First-principles data

compound & space group & case & theory & remark & result \\
\hline
MgO & Fm$\bar{3}$m & Ti-on-Mg substitution complexed with a missing O atom, in its lowest form at each charge & r2SCAN meta-GGA & the supercell may bias an open shell's anisotropy; not checked against measurements & (dE_f/dε_∥)_min over orientations, (001) biaxial strain, tension positive, q = +1, E$_F$ = E$_{VBM}$ -77 meV/%; (dE_f/dε_∥)_max over orientations, (001) biaxial strain, tension positive, q = +1, E$_F$ = E$_{VBM}$ -37 meV/%; minimum ∂E$_{form}$/∂ε over orientations, uniaxial tension along [110] with lateral relaxation, charge state +1, Fermi level at E$_v$ -37 meV/%; formation energy change per unit tensile strain under [110] uniaxial stress, highest value over orientations, q = +1, E$_F$ at the valence band maximum -18 meV/% \\
rutile GeO2 & P42/mnm & Al on Ge's site next to Ga on Ge's site, in its lowest form at each charge & HSE06 hybrid DFT & the supercell may bias an open shell's anisotropy; not checked against measurements & dE_f/dε_∥ ((001) biaxial strain, tension positive, charge state -1, E$_F$ = E$_{VBM}$) -54 meV/%; strain derivative of the defect formation energy under uniaxial tension along [100], charge state -1, Fermi level at the VBM -15 meV/% \\
monoclinic ZrO$_2$ & P2$_1$/c & C-on-O substitution complexed with an Y-on-Zr substitution, in its lowest form at each charge & DD-r2SCAN & the supercell may bias an open shell's anisotropy; not checked against measurements & formation energy sensitivity to equibiaxial tensile strain in the (001) plane for the defect with charge 0, ∂E$_{form}$/∂ε -236 meV/%; dE_f/dε (uniaxial stress ∥ [100], tensile ε > 0, q = 0) -112 meV/% \\
A-La$_2$O$_3$ & - & Zr-on-La substitution complexed with a missing La atom, in its lowest form at each charge & HSE06 hybrid DFT & the supercell may bias an open shell's anisotropy; not checked against measurements & dE_f/dε_∥ ((001) biaxial strain, tension positive, charge state -3, E$_F$ = E$_{VBM}$) -148 meV/%; minimum ∂E$_{form}$/∂ε over orientations, uniaxial tension along [100] with lateral relaxation, charge state -3, Fermi level at E$_v$ -43 meV/%; formation energy change per unit tensile strain under [100] uniaxial stress, highest value over orientations, q = -3, E$_F$ at the valence band maximum -14 meV/% \\
alpha-quartz SiO$_2$ & - & B-on-Si substitution complexed with a Sn-on-Si substitution, in its lowest form at each charge & DD-r2SCAN & the supercell may bias an open shell's anisotropy; not checked against measurements & formation energy sensitivity to equibiaxial tensile strain in the (001) plane for the defect with charge 0, ∂E$_{form}$/∂ε 6 meV/%; rate of change of the formation energy with uniaxial-stress tensile strain along [100], q = 0, lowest value over orientations -30 meV/%; highest slope of formation energy vs. tensile strain among defect orientations, uniaxial stress along [100], charge 0 52 meV/% \\
β-Ga2O3 & C2/m & N on O's site next to Zn on Ga's site, in its lowest form at each charge & DD-r2SCAN & the pair may not be bound; the supercell may bias an open shell's anisotropy; not checked against measurements & dE_f/dε_∥ ((001) biaxial strain, tension positive, charge state -1, E$_F$ = E$_{VBM}$) -145 meV/%; strain derivative of the defect formation energy under uniaxial tension along [100], charge state -1, Fermi level at the VBM -30 meV/% \\
corundum (Al$_2$O$_3$) & - & C-on-O substitution complexed with a Hf-on-Al substitution, in its lowest form at each charge & HSE06 hybrid DFT & the supercell may bias an open shell's anisotropy; not checked against measurements & formation energy sensitivity to equibiaxial tensile strain in the (001) plane for the defect with charge 0, ∂E$_{form}$/∂ε -415 meV/%; rate of change of the formation energy with uniaxial-stress tensile strain along [100], q = 0, lowest value over orientations -146 meV/%; highest slope of formation energy vs. tensile strain among defect orientations, uniaxial stress along [100], charge 0 -144 meV/% \\
cubic Sc$_2$O$_3$ & Ia$\bar{3}$ & Mg-on-Sc substitution complexed with a N-on-O substitution, in its lowest form at each charge & DD-r2SCAN & the supercell may bias an open shell's anisotropy; not checked against measurements & (dE_f/dε_∥)_min over orientations, (001) biaxial strain, tension positive, q = +1, E$_F$ = E$_{VBM}$ -60 meV/%; (dE_f/dε_∥)_max over orientations, (001) biaxial strain, tension positive, q = +1, E$_F$ = E$_{VBM}$ 71 meV/%; minimum ∂E$_{form}$/∂ε over orientations, uniaxial tension along [110] with lateral relaxation, charge state +1, Fermi level at E$_v$ -34 meV/%; formation energy change per unit tensile strain under [110] uniaxial stress, highest value over orientations, q = +1, E$_F$ at the valence band maximum 84 meV/% \\
monoclinic HfO$_2$ & - & S-on-O substitution complexed with a Ta-on-Hf substitution, in its lowest form at each charge & HSE06 hybrid DFT & the supercell may bias an open shell's anisotropy; not checked against measurements & dE_f/dε_∥ ((001) biaxial strain, tension positive, charge state -1, E$_F$ = E$_{VBM}$) -294 meV/%; strain derivative of the defect formation energy under uniaxial tension along [100], charge state -1, Fermi level at the VBM -69 meV/% \\
tetragonal rutile SnO$_2$ & - & N-on-O substitution complexed with a Zn-on-Sn substitution, in its lowest form at each charge & DD-r2SCAN & the supercell may bias an open shell's anisotropy; not checked against measurements & formation energy sensitivity to equibiaxial tensile strain in the (001) plane for the defect with charge 0, ∂E$_{form}$/∂ε 27 meV/%; rate of change of the formation energy with uniaxial-stress tensile strain along [100], q = 0, lowest value over orientations -38 meV/%; highest slope of formation energy vs. tensile strain among defect orientations, uniaxial stress along [100], charge 0 49 meV/% \\
rhombohedral LaAlO3 & R-3c & Ca on La's site next to F on O's site, in its lowest form at each charge & HSE06 hybrid DFT & rough, as the host's stress is far from linear; the supercell may bias an open shell's anisotropy; depends on the cell's size; not checked against measurements & dE_f/dε_∥ ((001) biaxial strain, tension positive, charge state +1, E$_F$ = E$_{VBM}$) 241 meV/%; minimum ∂E$_{form}$/∂ε over orientations, uniaxial tension along [100] with lateral relaxation, charge state +1, Fermi level at E$_v$ 18 meV/%; formation energy change per unit tensile strain under [100] uniaxial stress, highest value over orientations, q = +1, E$_F$ at the valence band maximum 118 meV/% \\
HfZrO$_4$ & Pc & Ta-on-Hf substitution complexed with an Y-on-Hf substitution, an ordered alloy, in its lowest form at each charge & HSE06 hybrid DFT & the supercell may bias an open shell's anisotropy; not checked against measurements & dE_f/dε_∥ ((001) biaxial strain, tension positive, charge state -1, E$_F$ = E$_{VBM}$) -79 meV/%; strain derivative of the defect formation energy under uniaxial tension along [100], charge state -1, Fermi level at the VBM -3 meV/% \\
CaF2 & Fm-3m & O on F's site next to a vacancy of F, in its lowest form at each charge & r2SCAN meta-GGA & the supercell may bias an open shell's anisotropy; not checked against measurements & (dE_f/dε_∥)_min over orientations, (001) biaxial strain, tension positive, q = +1, E$_F$ = E$_{VBM}$ -25 meV/%; (dE_f/dε_∥)_max over orientations, (001) biaxial strain, tension positive, q = +1, E$_F$ = E$_{VBM}$ -17 meV/%; minimum ∂E$_{form}$/∂ε over orientations, uniaxial tension along [110] with lateral relaxation, charge state +1, Fermi level at E$_v$ -11 meV/%; formation energy change per unit tensile strain under [110] uniaxial stress, highest value over orientations, q = +1, E$_F$ at the valence band maximum 2 meV/% \\
hafnon (HfSiO$_4$) & - & P-on-Si substitution complexed with an Y-on-Hf substitution, in its lowest form at each charge & DD-r2SCAN & the supercell may bias an open shell's anisotropy; not checked against measurements & dE_f/dε_∥ ((001) biaxial strain, tension positive, charge state +1, E$_F$ = E$_{VBM}$) -243 meV/%; minimum ∂E$_{form}$/∂ε over orientations, uniaxial tension along [100] with lateral relaxation, charge state +1, Fermi level at E$_v$ -146 meV/%; formation energy change per unit tensile strain under [100] uniaxial stress, highest value over orientations, q = +1, E$_F$ at the valence band maximum -85 meV/% \\